Calculated properties

| Compound | System | Theory | Remark | s-like net spin within the atom's PAW radius [electrons] | p component of the local spin magnetization in the PAW sphere [electrons] | l = 2 spin population in the atom's PAW augmentation sphere [electrons] |
|---|---|---|---|---|---|---|
| amorphous InGaZnO4 of low density (4.75 g/cm³) | Ga atom (neighbours O at 1.80, 1.81 and 1.91 Å; nearest metal Ga at 2.97 Å; 1.84 Å from the defect) with the most spin in its sphere at an O vacancy (charge +1; the missing O was bonded to 1 In and 2 Ga; nearest metals In at 1.7 Å, Ga at 1.8 Å, Ga at 2.3 Å, Ga at 3.2 Å and Ga at 3.6 Å) | LAK on r²SCAN geometries | a learned potential made the glass; this form is never the stable one in HSE06 | 0.063 | 0.078 | 0.009 |